Co4Pd4PtCu4 (I4/m) | PET-OMat-S (machine-learned potential) | lowest zone-centre optic mode frequency (negative when imaginary): 86.75 cm⁻¹
Na2LuScTe4 (P2/m) | PET-OMat-S (machine-learned potential) | lowest zone-centre optic mode frequency (negative when imaginary): 46.87 cm⁻¹